{"formula": "AlCl3 adsorbed on the fluorinated α-Al2O3(0001) surface with a bridging F density of 15.3 nm⁻²", "case": "undissociated, 0.73 molecules/nm²", "xc": "HSE06-D3//r2SCAN+rVV10", "remark": "not checked against measurements", "adsorption energy referenced to half a gas-phase Al2Cl6 molecule [eV]": 0.18}
{"formula": "anatase TiO2 co-doped with 2 In on Ti and 2 Cl on O sites per 8 formula units", "case": "lowest-energy configuration found, relaxed to zero stress, space group Cm", "xc": "r2SCAN+rVV10", "remark": "not checked against measurements; the anatase cell is probably only metastable", "normalized projection of the VBM onto O atoms": 0.74, "normalized projection of the VBM onto Cl atoms": 0.21, "Ti character of the CBM": 0.95, "O character of the CBM": 0.05}
{"formula": "Ga(NH3)Cl3(s)", "case": "molecular crystal, space group Pbca, 8 formula units per primitive cell, hypothetical packing copied from the Al analogue", "xc": "PBE0-D4//rev-vdW-DF2", "remark": "the same calculation in rev-vdW-DF2 missed its lab check on differences between like compounds; melting and decomposition are ignored; a free molecule has an imaginary mode", "log₁₀(P_sat/Pa) at 25 °C": -5.1, "log₁₀(P_sat/Pa) at 100 °C": -1.1, "log₁₀(P_sat/Pa) at 150 °C": 0.8, "log₁₀(P_sat/Pa) at 200 °C": 2.2, "temperature at which the vapour pressure of the solid reaches 1 Torr [K]": 469}
{"formula": "In2O3 in the amorphous phase", "case": "In atom (bonded to 6 O; 3.88 Å from the defect) at an O vacancy (charge 0; the missing O was bonded to 3 In; nearest metals In at 1.5 Å, In at 1.8 Å, In at 3.0 Å, In at 3.6 Å and In at 3.7 Å)", "xc": "HSE06 on r2SCAN geometries", "remark": "such values missed their lab check, which had only other elements; a learned potential made the glass", "¹¹⁵In quadrupolar coupling constant C_Q [MHz]": 120}